## Ir3Co (space group I4/mmm, #139), [001] axis strained uniaxially by +2%
PBEsol+DMFT results
largest lasting moment of a d shell in the paramagnet: 0.484 μB
largest instantaneous moment of a d shell: 1.566 μB
mass enhancement of the quasiparticles: 1.345

## orthorhombic AgAlO2, [010] axis strained uniaxially by +1%
DFT (r2SCAN) results
median energy of the optical transitions: 8.397 eV
energy relative to the unstrained cell: 0.378 meV/atom
uniaxial stress, positive in tension: 1.017 GPa

## TiTa4Cr5 (space group P4/mmm, #123)
r2SCAN-L results
density of states within about 0.2 eV of the Fermi level: 1.331 states/eV per atom

## K2CuAuC4 (space group P4/mmm, #123)
PET-MAD-S 1.6+D3(BJ) (machine-learned potential) results
bulk modulus: 37 GPa

## Y2IrCo (space group P4/mmm, #123)
PET-OMat-S (machine-learned potential) results
lowest optical phonon at the zone centre (negative if imaginary): 92.29 cm⁻¹

## HfWO5 (space group Pm, #6), +1% biaxial strain parallel to (001)
HSE06@PBE results
computed band gap: 3.21 eV

## TiMoZrS3Se3 (space group R3, #146)
rev-vdW-DF2 results
volume: 20.5 Å³ per atom

## Cs2LiVI6 (space group P-3m1, #164)
DFT (PBEsol) results
density of states within about 0.2 eV of the Fermi level: 0.660 states/eV per atom
spin polarisation near the Fermi level: 100 %
largest spin moment on one atom: 1.871 μB

## C4H6N6O3 (space group C2/c), at 1 GPa
DD-RSH-CAM results
computed smallest direct gap: 5.335 eV

## Cu7S5SeTe (space group R3m)
DFT (PBEsol) results
volume: 18.1 Å³ per atom

## ScAgSe2 (space group P-3m1, #164)
mBEEF results
computed smallest direct gap: 1.709 eV

## TaPt2 (space group Fd-3m, #227)
DFT (r2SCAN) results
remark: doubtful
shear modulus (Hill average): 125.8 GPa
Young's modulus (Hill average): 327.6 GPa
elastic constant C11: 390.2 GPa
elastic constant C12: 220.2 GPa
elastic constant C44: 163.5 GPa
Poisson's ratio (Hill average): 0.303

## MgCd2Hg2Te5 (space group I-4m2), +1% uniaxial strain along [001]
hybrid DFT (HSE06) results
volume: 35.1 Å³ per atom

## Na4HClBr2 (space group P2/m, #10)
DD-RSH-CAM results
computed smallest direct gap: 6.468 eV

## BaBiN3 (space group Pm-3m, #221)
DFT (r2SCAN) results
bulk modulus: 98 GPa

## HfCo3 (space group Pm-3m, #221)
SevenNet-l3i5 (machine-learned potential) results
longitudinal speed of sound in a polycrystal: 4.470 km/s
transverse speed of sound in a polycrystal: 1.819 km/s
elastic Debye temperature: 261.1 K